Simulation summary

Task: estimate the r2SCAN+rVV10 result for single Ir adatom on a free-standing pristine 1T-TiS2 monolayer (at the transition state for passing through).
Answer: distortion energy of the sheet 3.52 eV

Task: estimate the HISS result for an N vacancy near the interface, SiO2 on Si3N4 (0.3 Å into the amorphous Si3N4 from interface 2, at a site bonded to 3 Si) (remark: one site in one model; the same calculation in HSE06 missed its lab check).
Answer: (+1/-1) charge transition level above the VBM of amorphous Si3N4 3.20 eV

Q: What does rev-vdW-DF2//r2SCAN+rVV10 give for the removal of one surface atom as AuBr(g) on Au(100) surface carrying 0.7 adsorbed bromine atoms per nm², with no termination before adsorption (1.34 nm² cell) (remark: not checked against measurements; an upper bound)?
A: The E_rem, lowest value among the sites found, any ligands sourced from the surface is 3.47 eV.

Task: estimate the scalar-relativistic Hartree-Fock result for the Tc + Ru system (two neutral atoms in free space) (lowest electronic state found, relative to the separate atoms) (remark: not checked against measurements).
Answer: potential energy of interaction with the atoms 1.3 Å apart 41.67 eV, potential energy of interaction with the atoms 1.4 Å apart 25.47 eV, potential energy of interaction with the atoms 1.5 Å apart 15.99 eV, potential energy of interaction with the atoms 1.6 Å apart 10.69 eV, potential energy of interaction with the atoms 1.8 Å apart 6.326 eV and potential energy of interaction with the atoms 2 Å apart 3.320 eV

Task: estimate the LAK on r2SCAN geometries result for an O atom (neighbours Ga at 1.78 Å (which has 3 O), Ga at 1.90 Å (5 O), In at 2.35 Å (5 O); 3.76 Å from the defect) at an O vacancy holding one H (charge 0; as H on metal; the missing O was bonded to 1 In, 1 Ga and 1 Zn; nearest metals Zn at 1.9 Å, In at 2.2 Å, Ga at 2.9 Å, Zn at 3.3 Å and Zn at 3.7 Å) in amorphous In-Ga-Zn oxide (In:Ga:Zn = 1:3:2) (remark: a learned potential made the glass; this form is never the stable one in HSE06).
Answer: spin-up minus spin-down s-electron count in the atomic PAW sphere 0.002 electrons and p component of the local spin magnetization in the PAW sphere 0.054 electrons

Q: What does CCSD(T) with measured sublimation enthalpies give for the reaction Rh(C2H4)2(acac)(g) + 7 O2(g) → Rh(s) + 7 CO2(g) + 2 CO(g) + 15/2 H2(g) (acac: acetylacetonate)?
A: The ΔH_rxn(298 K) is -28.38 eV.

Q: What does ωB97M-V//ωB97X-D3(BJ) give for electron-impact ion-pair formation from gas-phase Mo(C2H4) giving C2H4⁺ + Mo⁻ (remark: not checked against measurements)?
A: The thermochemical threshold at 0 K is 10.33 eV.

Task: estimate the r2SCAN+rVV10 result for Hf0.5Zr0.5O2 in the tetragonal P42/nmc structure with Sc replacing 6.25% of the cations, charge-balanced by vacancies on 1.56% of the O sites (clamped to the polar phase's (001) plane at -2% biaxial strain, in its own lowest orientation, one quasi-random Hf15Zr15Sc2O63 cell) (remark: not checked against measurements).
Answer: smallest pseudocubic lattice constant 4.939 Å, median of the three pseudocubic lattice parameters 5.100 Å and max(apc, bpc, cpc) 5.136 Å